a-InGaZnO4 (cooling rate 3 K/ps), O atom (bonded to 2 In, 1 Ga and 1 Zn; 3.61 Å from the defect) at interstitial H (charge -1; as a hydroxyl; nearest metals Ga at 2.2 Å, In at 2.5 Å, Zn at 2.6 Å, Ga at 2.7 Å and Ga at 2.8 Å) | LAK on r²SCAN geometries (remark: such values missed their lab check; a learned potential made the glass; it may ionize in a larger cell; metals trap two of the electrons, and in HSE06 such forms are almost never as stable as charge +1; includes a lasting rearrangement of the glass) | ¹⁷O quadrupolar coupling constant C_Q -3.64 MHz